Calculations on a Ga atom (neighbours O at 1.77, 1.83 and 1.88 Å; nearest metal In at 2.85 Å; 2.5 Å from the defect) at an O vacancy holding one H (charge 0; as H on metal; the missing O was bonded to 1 In, 1 Ga and 2 Zn; nearest metals Zn at 2.0 Å, Zn at 2.0 Å, Ga at 2.5 Å, In at 2.6 Å and Ga at 3.3 Å) in InGaZnO4 in the amorphous state with HSE06 on r2SCAN geometries (remark: not checked against measurements; a learned potential made the glass; this method's Ga and In couplings were 30 to 70% too small in two measured radicals; the isotropic part lacks core polarization; this form is never the stable one in HSE06) yield an A_iso(⁶⁹Ga) of 405 MHz, a ⁶⁹Ga hyperfine tensor principal component with the smallest absolute value of 362 MHz, an intermediate-magnitude principal value of the ⁶⁹Ga hyperfine tensor of 365 MHz and a largest-magnitude principal value of the ⁶⁹Ga hyperfine tensor of 487 MHz.